Simulation summary

## indium aluminum gallium selenide In$_{2}$AlGaSe$_{6}$ [P1, triclinic], uniaxial strain ε = +1.5% along [001]
r2SCAN results
remark: doubtful
hole effective mass (harmonic mean over directions): 0.470 m₀

## strontium calcium tin phosphide SrCaSnP$_{2}$ [Cmc2$_{1}$, orthorhombic]
r2SCAN results
hole effective mass (harmonic mean over directions): 0.742 m₀

## LuI3 [P63/m], +5.4% shear strain between [0001] and [11-20]
rev-vdW-DF2 results
hole effective mass (harmonic mean over directions): 0.462 m₀
total energy per atom referenced to zero strain: 3.663 meV per atom
shear stress σ$_{s}$: 0.519 GPa

## Ba2 Br1 I3 [P$\bar{3}$m1, trigonal]
LDA results
hole effective mass (harmonic mean over directions): 0.613 m₀

## Ge1 Sc2 Te1 [I$\bar{4}$2d, tetragonal]
r2SCAN+D3(BJ) results
hole effective mass (harmonic mean over directions): 0.911 m₀

## Hg1 K2 Si1 Te4 [I$\bar{4}$2m, tetragonal], uniaxial strain ε = +0.75% along [001]
HSE06 results
remark: doubtful
hole effective mass (harmonic mean over directions): 0.762 m₀

## C$_{34}$H$_{44}$ [P$\bar{1}$, triclinic], pressurized to 1 GPa
r2SCAN+D3(BJ) results
remark: doubtful
hole effective mass (harmonic mean over directions): 5.867 m₀

## Al3 As4 In2 Sb1 [Imm2, orthorhombic]
PBEsol results
remark: doubtful
hole effective mass (harmonic mean over directions): 0.120 m₀